DFT results

compound; symmetry; system; theory; remark; result
ordered Ge1.5Si1.5N4; No. 174; Al(Si), 1 of 6 replaced; DFT (PBE); doubtful: the moment doesn't fit the electron count, so bands are partly filled on this k-mesh; "net magnetic moment of the simulation cell (spin only) 0.851 μ_B; largest atomic spin magnetic moment 0.160 μ_B"
CuCrS2; R3m; neutral S-on-Cu antisite, 28-atom cell; optB88-vdW; -; "net magnetic moment of the simulation cell (spin only) 20 μ_B; largest atomic spin magnetic moment 2.750 μ_B"
Sc2ZnSnO6; No. 146; N(O) (site 2 of 2), with 8.33% nitrogen; r2SCAN meta-GGA; -; "net magnetic moment of the simulation cell (spin only) 1 μ_B; largest atomic spin magnetic moment 0.549 μ_B"
Sc4In3N7; No. 12; Pb(In) (site 1 of 2), with 8.33% lead; DFT (PBE); doubtful; "net magnetic moment of the simulation cell (spin only) 0.443 μ_B; largest atomic spin magnetic moment 0.064 μ_B"
O3-type NaCrO2; -; F(O), 1 of 14 replaced; PBE+U; not the ground state; "net magnetic moment of the simulation cell (spin only) 22 μ_B; largest atomic spin magnetic moment 3.303 μ_B"
rock-salt LiH; -; neutral Vac(Li), calculated in a cell of 54 atoms; DFT (PBEsol); doubtful; "net magnetic moment of the simulation cell (spin only) 0.083 μ_B; largest atomic spin magnetic moment 0.010 μ_B"
In2Ga2Se3Te; No. 156; Mn(In) (site 1 of 2), 1 of 8 replaced; PBE+D3(BJ); doubtful; net magnetic moment of the simulation cell (spin only) 4 μ_B
SiO2; No. 1; neutral H(i), calculated in a cell of 24 atoms; DFT (PBE); -; "net magnetic moment of the simulation cell (spin only) 1 μ_B; largest atomic spin magnetic moment 0.886 μ_B"
CsRbB2C14; No. 8; neutral B(i), calculated in a cell of 36 atoms; revPBE; -; "net magnetic moment of the simulation cell (spin only) 1 μ_B; largest atomic spin magnetic moment 0.752 μ_B"
CdHgZnS3; No. 156; neutral Vac(Zn) (site 1 of 2), calculated in a cell of 36 atoms; DFT (PBE); doubtful: the moment doesn't fit the electron count, so bands are partly filled on this k-mesh; "net magnetic moment of the simulation cell (spin only) 1.546 μ_B; largest atomic spin magnetic moment 0.187 μ_B"
CaHF; No. 216; Y(Ca), 1 of 8 replaced; DFT (PBEsol); -; "net magnetic moment of the simulation cell (spin only) 0.999 μ_B; largest atomic spin magnetic moment 0.321 μ_B"
SnSiC2; P3m1; neutral Sn vacancy (site 3 of 3), 36-atom cell; DFT (PBE); doubtful: the moment doesn't fit the electron count, so bands are partly filled on this k-mesh; "net magnetic moment of the simulation cell (spin only) 2.233 μ_B; largest atomic spin magnetic moment 0.233 μ_B"
MgZn3O4; P3m1; neutral Mg vacancy, under -2% of biaxial strain in the (0001) plane, 32-atom cell; DFT (PBE); doubtful: the moment doesn't fit the electron count, so bands are partly filled on this k-mesh; "net magnetic moment of the simulation cell (spin only) 1.731 μ_B; largest atomic spin magnetic moment 0.374 μ_B"
GaAlN2; R3m; Sn substituting for Ga (site 2 of 4), 25% Sn; rev-vdW-DF2; doubtful: the moment doesn't fit the electron count, so bands are partly filled on this k-mesh; "net magnetic moment of the simulation cell (spin only) 0.531 μ_B; largest atomic spin magnetic moment 0.128 μ_B"
Cu2InGaO4; No. 164; neutral O(i), calculated in a cell of 32 atoms; DFT-LDA; -; "net magnetic moment of the simulation cell (spin only) 0.000 μ_B; largest atomic spin magnetic moment 0.000 μ_B"
GeSi3; P3m1; Ga substituting for Si (site 9 of 9), 2.78% Ga; DFT (PBEsol); doubtful; "net magnetic moment of the simulation cell (spin only) 0.363 μ_B; largest atomic spin magnetic moment 0.018 μ_B"
InAl2P3; P3m1; neutral Al vacancy (site 2 of 2), 24-atom cell; RPBE; doubtful: the moment doesn't fit the electron count, so bands are partly filled on this k-mesh; "net magnetic moment of the simulation cell (spin only) 1.111 μ_B; largest atomic spin magnetic moment 0.352 μ_B"
Ga3PAsSb; No. 156; Sn(Sb), 1 of 4 replaced; PBE+D3(BJ); doubtful; "net magnetic moment of the simulation cell (spin only) 0.482 μ_B; largest atomic spin magnetic moment 0.144 μ_B"
MgCr2O4; I41/amd; Bi substituting for Mg, 1 in 4; revTPSS; doubtful; "net magnetic moment of the simulation cell (spin only) 0.011 μ_B; largest atomic spin magnetic moment 2.881 μ_B"
BeBr2; P3121; neutral Br vacancy, 27-atom cell; DFT (PBE); -; "net magnetic moment of the simulation cell (spin only) 1 μ_B; largest atomic spin magnetic moment 0.269 μ_B"
Li2BaSrH6; P4/mmm; O substituting for H (site 3 of 3), 8.33% O; DFT (PBEsol); doubtful; "net magnetic moment of the simulation cell (spin only) 0.466 μ_B; largest atomic spin magnetic moment 0.129 μ_B"
ScZrCo4; F-43m; Pd substituting for Co, 1 in 16; DFT (PBEsol); doubtful; "net magnetic moment of the simulation cell (spin only) 9.837 μ_B; largest atomic spin magnetic moment 0.887 μ_B"
GaAlP2; P3m1; O substituting for P (next to 3 Al and 1 Ga), 1 in 18; HSE06 hybrid DFT; doubtful; net magnetic moment of the simulation cell (spin only) 1 μ_B
Y2ScInN4; No. 99; C(N) (next to 4 In, 1 Sc and 1 Y), 1 of 16 replaced; DFT (PBEsol); doubtful; "net magnetic moment of the simulation cell (spin only) 0.473 μ_B; largest atomic spin magnetic moment 0.120 μ_B"
GeSi7; R3m; Co substituting for Si (site 7 of 7), 1 in 28; TPSS; doubtful: the moment doesn't fit the electron count, so bands are partly filled on this k-mesh; "net magnetic moment of the simulation cell (spin only) 0.795 μ_B; largest atomic spin magnetic moment 0.477 μ_B"
ordered Mg0.5Zn0.5O; No. 156; neutral Vac(Zn), calculated in a cell of 36 atoms; mBJ; -; "net magnetic moment of the simulation cell (spin only) 2 μ_B; largest atomic spin magnetic moment 0.477 μ_B"
In2GaAlN4; I-4; Cd substituting for Ga, 1 in 4; DFT (PBEsol); doubtful; "net magnetic moment of the simulation cell (spin only) 0.333 μ_B; largest atomic spin magnetic moment 0.055 μ_B"
ordered Ga0.6Al0.4N; No. 119; Zn(Al), with 25% zinc; DFT-LDA; doubtful; "net magnetic moment of the simulation cell (spin only) 0.222 μ_B; largest atomic spin magnetic moment 0.043 μ_B"
ordered Ga0.5Al0.5As; No. 156; Pb(Al) (site 3 of 3), 1 of 12 replaced; rSCAN; doubtful: the moment doesn't fit the electron count, so bands are partly filled on this k-mesh; "net magnetic moment of the simulation cell (spin only) 0.653 μ_B; largest atomic spin magnetic moment 0.071 μ_B"
2H-MoSe2; P63/mmc; Sb substituting for Mo, 1 in 8; vdW-DF-C09; doubtful; "net magnetic moment of the simulation cell (spin only) 0.353 μ_B; largest atomic spin magnetic moment 0.090 μ_B"
KNaTiF6; No. 216; Ba(K), 1 of 4 replaced; DFT (PBE); -; "net magnetic moment of the simulation cell (spin only) 1 μ_B; largest atomic spin magnetic moment 0.183 μ_B"
wurtzite AlAs; -; neutral As(i), calculated in a cell of 36 atoms; DFT-LDA; doubtful; "net magnetic moment of the simulation cell (spin only) 0.493 μ_B; largest atomic spin magnetic moment 0.063 μ_B"